Calculated properties

According to HSE06@PBE, a (100)-oriented surface of rubidium oxide (RbO) [Immm, no. 71] (4.2 Å slab) has an E_vac − E_CBM of 0.83 eV. At the DFT-LDA level, a sheet of Janus SnSSe [P3m1] (1 layer) (remark: doubtful) shows an IP of 6.16 eV. According to GGA-PBEsol, ordered AlP₀.₅As₀.₅ [Pmn2₁, no. 31] has a frequency of the lowest Γ-point optical mode (negative values denote imaginary frequencies) of 86.29 cm⁻¹. According to GGA-PBEsol, the (11-20) surface of Mg2SSe [P3m1] (8.3 Å film) has a calculated band gap of 3.04 eV. At the PBE+D3(BJ) level, a sheet of In2SeS [P-3m1] (1 layer) (remark: doubtful) shows an IP of 6.30 eV. At the vdW-DF2 level, a nanosheet of copper tin oxide (CuSnO₂) [P4mm, no. 99] (N = 3 layers) shows a calculated band gap of 0.00 eV. At the r²SCAN level, the (110) surface of zinc-blende CdSe [F-43m] (8.7 Å film) shows a mean nearest-neighbour distance of 2.605 Å, a separation of the film's two opposite outermost atomic planes of 6.932 Å and a shortest interatomic distance d_min of 2.597 Å. At the DFT-LDA level, a nanosheet of tetragonal barium tetrafluorostannate (layer count 1) shows a calculated lowest direct bandgap of 4.526 eV. At the GGA-PBEsol level, the (010) surface of Nb6AsP5 [Imm2] (15.0 Å film) shows a mean density of states in a window of roughly ±0.2 eV centred on E_F of 0.451 states/eV per atom. At the r²SCAN level, hydrogen at the nitrogen position (next to 1 Hf and 5 Zr) in hafnium zirconium nitride (HfZr₂N₃) [I4/mmm, no. 139] (on 1 of 15 sublattice sites) shows a lattice parameter a of 3.220 Å, a lattice parameter c of 13.74 Å, an average distance from the impurity site to the 6 nearest atoms of 2.275 Å and a relative change in volume per atom of -0.138 %. In the lab, ZrB2 (P6/mmm) shows a = 3.17, c = 3.53 Å. At the GGA-PBE level, AlB2-type zirconium diboride shows a lattice parameter a of 3.168 Å and a lattice parameter c of 3.535 Å. According to r²SCAN, GeSiCSn [Cm] has an average distance from Ge to its 4 nearest neighbors of 2.450 Å. At the r²SCAN level, Cd₃HgSeTe₃ [Cm, no. 8] shows a formation energy per atom of -0.49 eV atom⁻¹. At the GGA-PBE level, a (001)-oriented surface of hafnium zirconium carbide (Hf₂ZrC₃) [Immm, no. 71] (14.7 Å slab) shows a workfunction of 3.57 eV. According to DFT-LDA, lanthanum oxyfluoride (110) [F4̄3m, no. 216] (10.2 Å slab) has an E_vac − E_CBM of 1.15 eV. According to GGA-PBEsol, Al₂NP (112̄0) [R3̄m, no. 166] (7.8 Å slab) has a mean density of states in a window of roughly ±0.2 eV centred on E_F of 0.266 states/eV per atom. According to GGA-PBEsol, a nanosheet of GST124 (remark: doubtful) has an IP of 4.53 eV. According to GGA-PBE, B₃N₂As (100) [Imm2, no. 44] (8.6 Å slab) has an IP of 5.72 eV. According to GGA-PBEsol, a (100)-oriented surface of Mn₂CuSn intermetallic [Ama2, no. 40] (4.3 Å slab) has a total magnetic moment per atom of 1.74 μB per atom. According to rev-vdW-DF2, aluminum at the tungsten position in tantalum tungsten sulfide (TaWS₄) [P6̄m2, no. 187] (on 1 of 4 sublattice sites) has a lattice parameter a of 3.279 Å, a lattice parameter c of 12.20 Å, an average distance from the impurity site to the 6 nearest atoms of 2.441 Å and a relative change in volume per atom of 1.535 %. According to revPBE, the (110) surface of RuNiGe2 [P4/mmm] (4.3 Å film) has a mean density of states in a window of roughly ±0.2 eV centred on E_F of 0.627 states/eV per atom. At the GGA-PBEsol level, a (100)-oriented surface of MoPtNi intermetallic [Imm2, no. 44] (4.0 Å slab) shows a mean nearest-neighbour distance of 2.453 Å, a separation of the film's two opposite outermost atomic planes of 2.711 Å and a shortest interatomic distance d_min of 2.220 Å. According to GGA-PBE, the (11-20) surface of CdHgZn2S4 [P3m1] (4.0 Å film) has a surface energy of 0.19 J/m^2. At the DFT-LDA level, the neutral hydrogen interstitial in bismuth ruthenate [I4₁/amd, no. 141] (44-site supercell) shows a calculated HOMO-LUMO gap of 0.000 eV.